We ran r2SCAN+U on AgPdCrO₄ [Imma, #74] (temp. 600 K) and found that its cubic forces at classical thermal displacements percent of harmonic is 22, its four phonon percent of heat carrying phonons scattering is 11 and its tunnelling percent of conductivity is 11.